DFT results

Ni3Al (Pm-3m), Br interstitial (Br_i), in equilibrium with HBr and H2 at 1 bar each, compound phases excluded; RPBE on rescaled r2SCAN geometries (remark: not checked against measurements; run without spin, though r2SCAN would give the crystal moments; the small cell strains the interstitial, raising its energy); log10 of the bromine solubility (atoms per host atom) at 100 °C: -87.2; log10 of the bromine solubility (atoms per host atom) at 400 °C: -50.8; log10 of the bromine solubility (atoms per host atom) at 800 °C: -33.8
W (Pm-3n), Br–vacancy complex, most stable of the inequivalent W sites, vacancies equilibrated, in 1 bar of Br2, assuming no compound precipitates; DFT-r2SCAN (remark: not checked against measurements); log10 of the bromine solubility (atoms per host atom) at 100 °C: -74.1; log10 of the bromine solubility (atoms per host atom) at 400 °C: -42.9; log10 of the bromine solubility (atoms per host atom) at 800 °C: -28.4